First-principles data

r²SCAN+rVV10 and r²SCAN gives ZnAlSbTe (R3m) an average energy of the polar longitudinal-optic modes of 29 meV.
r²SCAN+rVV10 and r²SCAN gives Cs2AgAuCl6 (cesium silver gold chloride) (I4/mmm) an average energy of the polar longitudinal-optic modes of 13 meV.
r2SCAN predicts that PrTm3S6 (P21/m) has an average energy of the polar longitudinal-optic modes of 38 meV.
r2SCAN predicts that MoO3 (molybdenum oxide) (R3c) has an average energy of the polar longitudinal-optic modes of 66 meV.
r2SCAN gives Zn2SnGeP4 (I-4) an average energy of the polar longitudinal-optic modes of 43 meV.
r²SCAN+rVV10 and r²SCAN gives Ca4As2Te (Fd-3m) an average energy of the polar longitudinal-optic modes of 26 meV.
r2SCAN gives PbAs2O6 (P-31m) an average energy of the polar longitudinal-optic modes of 48 meV.
r2SCAN gives Cu2ZnSnS4 (I-42m) an average energy of the polar longitudinal-optic modes of 35 meV.
r²SCAN+rVV10 and r²SCAN predicts that MgInAlTe4 (magnesium indium aluminum telluride) (I-4) has an average energy of the polar longitudinal-optic modes of 27 meV.
r2SCAN predicts that La3CuO2S3 (Pnma) has an average energy of the polar longitudinal-optic modes of 41 meV.
r²SCAN+rVV10 and r²SCAN predicts that CsTbZnSe3 (Cmcm) has an average energy of the polar longitudinal-optic modes of 22 meV.
r²SCAN+rVV10 and r²SCAN gives AlSe (aluminum selenide) (P-6m2) an average energy of the polar longitudinal-optic modes of 42 meV.
r²SCAN+rVV10 and r²SCAN gives MgCd7Te8 (magnesium cadmium telluride) (F-43m) an average energy of the polar longitudinal-optic modes of 21 meV.
r2SCAN predicts that SrBiCuOSe2 (P2_1/m) has an average energy of the polar longitudinal-optic modes of 24 meV.
r²SCAN+rVV10 and r²SCAN predicts that SiAsS (P-1) has an average energy of the polar longitudinal-optic modes of 55 meV.
r2SCAN predicts that defect chalcopyrite HgGa2S4 has an average energy of the polar longitudinal-optic modes of 27 meV.